Q: What does MACE-MPA-0 (machine-learned potential) give for Sn5SiC6 in P31m?
A: The formation energy is 0.6 eV/atom.

In the lab, NiSe (phase not stated) shows a formation enthalpy of -74.9 kJ/mol (298 K).
Task: estimate the LDA result for NiAs-type NiSe (remark: doubtful: it includes the strain energy of another functional's geometry).
Answer: formation energy -0.3 eV/atom